With PBEsol, we obtain for ZnCdMnNbO$_{6}$ in P1, no. 1 (ferromagnetic configuration) a formation energy from the elements of -1.8 eV/atom.
Calculations on LaFCl2 in P63/mmc with rev-vdW-DF2 yield a formation energy from the elements of -3.2 eV/atom.